First-principles data

(0001)-oriented wurtzite Al0.67Sc0.33N between shorted (111)-oriented platinum electrodes, 8 cation planes thick, ordered alloy with zigzag chains of the rarer cation, fcc Pt strained to fit the film, abrupt single-domain model, with 1/3 N removed and 1/3 O added for each outermost cation at its top interface, polarized away from the top interface; TASK on r2SCAN+rVV10 geometries (remark: not checked against measurements); top-interface CBO shift from the stoichiometric-interface value: 0.14 eV